MgPd8Ga2 (C2/m); r2SCAN; shear modulus 41.1 GPa; elastic modulus 113 GPa; Poisson's ratio 0.38; calculated density 10.3 g/cc; bulk modulus of elasticity 152 GPa; universal elastic anisotropy (AU) 2.1
Eu4Bi2O (I4/mmm); r²SCAN+rVV10; shear modulus 29.5 GPa; elastic modulus 73.5 GPa; Poisson's ratio 0.24; calculated density 8.54 g/cc; bulk modulus of elasticity 47.7 GPa; universal elastic anisotropy (AU) 0.32
C20H12N2O2 (P-1); r²SCAN+rVV10; shear modulus 6.6 GPa; elastic modulus 17.1 GPa; Poisson's ratio 0.31; calculated density 1.57 g/cc; bulk modulus of elasticity 12.8 GPa; universal elastic anisotropy (AU) 9.9
BaRuOF4 (Pbcm); r2SCAN; shear modulus 28.1 GPa; elastic modulus 73.1 GPa; Poisson's ratio 0.30; calculated density 5.55 g/cc; bulk modulus of elasticity 52.9 GPa; universal elastic anisotropy (AU) 1.1